First-principles data

At the DFT (r2SCAN) level, an O atom (bonded to 1 In and 3 Ga; 3.56 Å from the defect) at interstitial H (charge -1; as a hydroxyl; nearest metals Zn at 2.4 Å, In at 2.5 Å, In at 2.5 Å, In at 2.6 Å and Ga at 2.9 Å) in a-InGaZnO₄ at a low density of 5.53 g/cm³ (remark: such values missed their lab check; a learned potential made the glass; it may ionize in a larger cell; metals trap two of the electrons, and in HSE06 such forms are almost never as stable as charge +1) shows a NQCC C_Q for ¹⁷O of 3.85 MHz and an EFG asymmetry parameter η of 0.45.